Calculated properties

Task: estimate the hybrid DFT (HSE06) result for RbScO2 (P63/mmc).
Answer: theoretical band gap 5.0 eV

Q: What does HSEsol give for AuMoV₂ (P4/mmm)?
A: The theoretical band gap is 0.0 eV.

Q: What does HSE06+D3 give for ScBrI₂ (C2/m) (at 3 gigapascals)?
A: The theoretical band gap is 2.1 eV.

Experiment gives ZnMoO4 (wolframite, P2/c) at ambient pressure a band gap of 3.22 eV.
Task: estimate the hybrid DFT (HSE06) result for zinc molybdate (ZnMoO₄) (I4₁/a) (at 12 gigapascals).
Answer: theoretical band gap 3.0 eV